{"formula": "MoNb2S8Ta", "sg": "Cm, No. 8", "case": "neutral point defect Ta_Nb (site 1 of 2), 24-atom cell, from the pure elements", "xc": "r2SCAN+D3(BJ)", "ΔEf [eV]": 0.0}
{"formula": "LuVNO", "sg": "P4/mmm", "case": "neutral Lu vacancy, 32-atom cell, from the pure elements", "xc": "PBEsol", "remark": "doubtful: two programs disagree under PBEsol", "ΔEf [eV]": 4.8}
{"formula": "CrN3TiZr", "sg": "I4mm, No. 107", "case": "neutral point defect V_N (next to 4 Cr, 1 Ti and 1 Zr), 30-atom cell, from the pure elements", "xc": "r2SCAN+rVV10", "ΔEf [eV]": 2.6}
{"formula": "Mo4Se5Te3", "sg": "Pm", "case": "neutral Se-on-Mo antisite (site 3 of 4), 24-atom cell, from the pure elements", "xc": "rVV10", "ΔEf [eV]": 3.6}
{"formula": "Mo2S6Ta", "case": "neutral point defect V_S (next to 2 Mo and 1 Ta) in a sheet, 27-atom cell, from the pure elements", "xc": "PBEsol", "ΔEf [eV]": 3.0}
{"formula": "Cl5CoLa4", "sg": "C2/m, No. 12", "case": "neutral point defect V_Cl (site 1 of 3), 30-atom cell, from the pure elements", "xc": "r2SCAN", "ΔEf [eV]": 4.6}
{"formula": "TaNb2W3C3", "sg": "P3m1", "case": "neutral W vacancy (site 1 of 3), 36-atom cell, from the pure elements", "xc": "SG4", "remark": "doubtful: it includes the strain energy of another functional's geometry", "ΔEf [eV]": 4.1}
{"formula": "Al11LaRh", "sg": "P-1, No. 2", "case": "neutral point defect La_Al (next to 12 Al, 1 La and 1 Rh), 26-atom cell, from the pure elements", "xc": "HSE06", "remark": "doubtful: it includes the strain energy of another functional's geometry", "ΔEf [eV]": 0.4}
{"formula": "antimony sulfide iodide", "sg": "C2/m, No. 12", "case": "neutral point defect Sb_i, 36-atom cell, from the pure elements", "xc": "vdW-DF2", "remark": "doubtful: it includes the strain energy of another functional's geometry", "ΔEf [eV]": 2.8}
{"formula": "Al3GaN4", "sg": "I-42m, No. 121", "case": "neutral point defect Al_Ga, 40-atom cell, from the pure elements", "xc": "HSE06", "remark": "doubtful: it includes the strain energy of another functional's geometry", "ΔEf [eV]": -1.8}
{"formula": "AlMo6Pt", "sg": "P-4m2, No. 115", "case": "neutral point defect V_Pt, 32-atom cell, from the pure elements", "xc": "HSE06", "remark": "doubtful: it includes the strain energy of another functional's geometry", "ΔEf [eV]": 3.9}
{"formula": "Mg2Si2Y", "sg": "P4/mmm, No. 123", "case": "neutral point defect V_Y, 30-atom cell, from the pure elements", "xc": "vdW-DF3-opt2", "remark": "doubtful: it includes the strain energy of another functional's geometry", "ΔEf [eV]": 3.4}